Computed values

PBEsol predicts that monoclinic Na₂LiS₃ [#8] has a bulk modulus of 22 GPa.
PET-OMat-S (machine-learned potential) predicts that RhAg2 [I4/mmm] has a bulk modulus of 124 GPa.
PBEsol gives rhombohedral Al₂B₂P₃Sb [#160] a bulk modulus of 99 GPa.
LDA gives Be5Ti [P6/mmm] a bulk modulus of 139 GPa.